{"formula": "rocksalt ScS", "sg": "Fm3̄m", "case": "neutral C in an interstitial position, S-rich environment, 32 atoms per supercell", "xc": "DFT (PBE)", "E_form [eV]": 3.17}
{"formula": "L10 TiGa", "case": "neutral Ga vacancy, Ga-rich environment, 32 atoms per supercell", "xc": "SevenNet-0 (machine-learned potential)", "E_form [eV]": 2.24}
{"formula": "Ta2NbSi6", "sg": "C222", "case": "neutral Si-on-Ta antisite, 36-atom cell, from the pure elements", "xc": "PET-OMat-S (machine-learned potential)", "E_form [eV]": 4.38}
{"formula": "In₂GaAs₃", "sg": "P3m1", "case": "neutral Ga vacancy, 24-atom host supercell, chemical potentials taken from the elemental phases", "xc": "PET-OMat-S (machine-learned potential)", "E_form [eV]": 2.93}
{"formula": "Sn₂S₂SeTe", "sg": "P3m1", "case": "neutral S self-interstitial, 24-atom host supercell, chemical potentials taken from the elemental phases", "xc": "PBE+D3(BJ)", "E_form [eV]": 0.19}
{"formula": "ScRu", "sg": "R3̄m", "case": "neutral Ru antisite on the Sc site, +2% biaxial (111) strain, 32-atom supercell, Sc-rich conditions", "xc": "DFT (PBEsol)", "E_form [eV]": 2.46}
{"formula": "6R-CaSi₂", "case": "neutral Si vacancy (site 2 of 2), Si-rich environment, 24 atoms per supercell", "xc": "DFT (r2SCAN)", "E_form [eV]": 2.52}
{"formula": "GeSi4", "sg": "C2", "case": "neutral Ge vacancy, 30-atom cell, Ge-rich", "xc": "DFT (PBEsol)", "E_form [eV]": 3.59}
{"formula": "ZrCuSiP", "sg": "P4/nmm", "case": "neutral P self-interstitial, 32-atom host supercell, chemical potentials taken from the elemental phases", "xc": "DFT (PBEsol)", "E_form [eV]": 3.37}
{"formula": "InGaAlSb₃", "sg": "P3m1", "case": "neutral Sb self-interstitial, 24-atom host supercell, chemical potentials taken from the elemental phases", "xc": "r²SCAN+rVV10", "remark": "doubtful: it includes the strain energy of another functional's geometry", "E_form [eV]": 3.05}
{"formula": "Cs₃ScV₂O₈", "sg": "P3̄m1", "case": "neutral Cs vacancy (12-fold site), 28-atom host supercell, chemical potentials taken from the elemental phases", "xc": "vdW-DF-cx", "remark": "doubtful: it includes the strain energy of another functional's geometry", "E_form [eV]": 5.17}
{"formula": "K₂PtCl₄", "sg": "P4/mmm", "case": "neutral K vacancy, 28-atom host supercell, chemical potentials taken from the elemental phases", "xc": "DFT (r2SCAN)", "E_form [eV]": 4.64}